| formula | space group | case | functional | remark | result |
|---|---|---|---|---|---|
| TaHf2Mo3Al2 | C2 | in the TaNb2Mo3Al2 lattice | r2SCAN+D3(BJ)-ATM | - | density of states within about 0.2 eV of the Fermi level 0.967 states/eV per atom |
| Ag4RhCu | I422 | - | MS-B86bl | - | density of states within about 0.2 eV of the Fermi level 0.473 states/eV per atom |
| hexagonal PtSn | - | biaxial ε∥ = +1.6%, (11-20) plane | r2SCAN meta-GGA | - | density of states within about 0.2 eV of the Fermi level 0.362 states/eV per atom; mean Fermi velocity 9.866 10⁵ m/s; energy relative to the unstrained cell 6.204 meV/atom; mean in-plane stress, positive in tension 2.956 GPa |
| TaIr | Pnma | - | r2SCAN+SOC | doubtful: it relaxed to a cell whose proportions differ from the given one's by over 8% | density of states within about 0.2 eV of the Fermi level 0.403 states/eV per atom |